Task: estimate the r2SCAN+rVV10 result for a shorted capacitor of tetragonal (P4mm) PbZr0.5Ti0.5O3 (001) between Cr(001) electrodes (16 cation planes thick, ending in (Zr,Ti)O2 below and PbO above, ordered alloy, bcc Cr strained to fit the film, abrupt single-domain model) (remark: not checked against measurements; an energy is sensitive to spin).
Answer: areal energy difference ΔE/A (polarised up minus polarised down) 0.17 J/m2

Task: estimate the spin-polarized r2SCAN+rVV10 on geometries relaxed without spin result for a (001)-oriented ferroelectric PbTiO3 film (P4mm) sandwiched between short-circuited ruthenium-terminated RuAl(001) electrodes (16 cation planes, TiO2/PbO terminated (bottom/top), CsCl-type RuAl electrodes strained to the film, abrupt monodomain model) (remark: not checked against measurements; the electrode is strained by up to 8.0%; an energy is sensitive to spin).
Answer: areal energy difference ΔE/A (polarised up minus polarised down) 0.16 J/m2

Q: What does PBEsol with a finer k-mesh on r2SCAN+rVV10 geometries give for a shorted capacitor of polar (Pca21) ZrO2 (001) between Mo(110) electrodes (8 cation planes thick, bcc Mo strained to fit the film, abrupt single-domain model, polarization counted from cubic fluorite, with 1/2 H added for each outermost cation at its top interface) (remark: not checked against measurements)?
A: The areal energy difference ΔE/A (polarised up minus polarised down) is -0.14 J/m2.